Computed values

- Y substituting for Hf paired with an O vacancy at the 180° domain wall on (010) in polar orthorhombic (Pca2₁) HfO₂, tetragonal mode preserved across the wall, polar layers in registry, q = +1, defect pair at (0, 0, 0) and (-0.25, -0.25, -0.25) in the nonpolar parent cell, 3-fold coordinated O site, one pair per 53 Å² of wall: r2SCAN+rVV10 (remark: the defect changes its form as the wall passes) min. Y bond length (preferred domain) 2.11 Å, q_Bader(Y) in the preferred domain 2.22 e